Computed values

## Mo3Te4 (space group R-3)
rev-vdW-DF2 results
calculated band gap: 0.00 eV
measured: band gap 0 eV (hR15, a metal, no gap)